| crystal | method | remark | result |
|---|---|---|---|
| isolated Ag atom adsorbed on 1L-WSe2 at +3% biaxial strain | transition-state theory on PBEsol with r2SCAN+rVV10's prefactor | the same calculation in r2SCAN+rVV10 missed its lab check on barriers | adatom hop rate per path along the easy diffusion direction at 25 °C 3.7e+10 s⁻¹ |
| single W adatom on Cu(111) with Ge in a quarter of its top layer | transition-state theory on r2SCAN+rVV10 | not checked against measurements; the adatom is metastable, as it's lower once it enters or rearranges the surface; functionals disagree on its spin; the added element's arrangement is assumed; the prefactor is assumed, and may be tenfold off; only a scale, as the barrier is under 3 kT | adatom hop rate per path along the easy diffusion direction at 100 °C 4.9e+11 s⁻¹; adatom hop rate per path along the easy diffusion direction at 250 °C 1.5e+12 s⁻¹; adatom hop rate per path along the easy diffusion direction at 400 °C 3e+12 s⁻¹ |